low-cristobalite SiO2(101) (single-silanol coverage: 4.9 nm⁻²), band of the O-H stretch of hydrogen-bonded OH bonded to Si (the lower in wavenumber of 2 such; one mode per cell) at the reacting site after the step Hf-O-H* + SiCl4 → Hf-O-SiCl3* + HCl (earlier: HfCl4 binds at O-H and loses Cl as HCl, then H2O replaces the grafted group's Cl with OH, releasing HCl (three times)), computational cell 1.6 nm² in area; r2SCAN+rVV10 (remark: the product may have lower forms); mean length of the stretching bonds: 0.979 Å; Cartesian force constant between the bond's two atoms (along the bond): 41.4 eV/Å²; hydrogen-bond length from H to O: 1.83 Å
bare silicon (001) surface with a 2×1 reconstruction, band of the symmetric Si-H stretch of SiH3 bonded to Ge (one mode per cell) at the reacting site after the step SiH4(g) → SiH3* + H* (at neighbouring atoms of two dimers in one row (bare Si and bare Ge)), computational cell 2.4 nm² in area; rev-vdW-DF2 (remark: the product may have lower forms); mean length of the stretching bonds: 1.495 Å